Computed values

1. Ba2ZrTiO6 (Fm-3m, cubic): PET-MAD-S 1.6 (machine-learned potential) (remark: doubtful: the cell and its end members may not have kept one structure) ΔH_mix relative to BaZrO3 (Pm-3m) and BaTiO3 (Pm-3m) -2.694 meV/atom